DFT results

| compound | symmetry | method | density ρ [g/cm3] | formation energy ΔE_cp relative to the most competing phases [meV per atom] | cohesive energy per atom [eV atom⁻¹] | electronic density of states at the Fermi level N(E_F) [per eV per atom] |
|---|---|---|---|---|---|---|
| BaCr₅Fe₃ | C2/m, monoclinic | r²SCAN | 5.98 | 94 | 3.63 | 0.37 |